Within r2SCAN meta-GGA, a neutral interstitial hydrogen atom (H_i) in Fe4MoMg in F-43m, cubic (24-atom cell) (remark: doubtful) is found to have a DOS within ~0.4 eV of EF of 0.642 states/eV per atom, a spin polarisation in the vicinity of the Fermi level of 21.29 %, a M_tot per cell of 32.05 μB and a maximum local spin moment of 2.577 μB. PtAu3In2 in C2/m was studied in HSE06 hybrid DFT, where its DOS within ~0.4 eV of EF equals 0.266 states/eV per atom. Within r2SCAN meta-GGA, a neutral sulfur monovacancy (V_S) (site 7 of 8) in MoNb2SnS8 in P3m1, trigonal (36-atom cell) is found to have a DOS within ~0.4 eV of EF of 0.337 states/eV per atom, a spin polarisation in the vicinity of the Fermi level of -20.60 %, a M_tot per cell of 6.429 μB and a maximum local spin moment of 0.490 μB. Within HSE06 hybrid DFT, TiWCo3Al3 in P-4m2 is found to have a DOS within ~0.4 eV of EF of 0.258 states/eV per atom, a spin polarisation in the vicinity of the Fermi level of -17.77 % and a maximum local spin moment of 2.142 μB.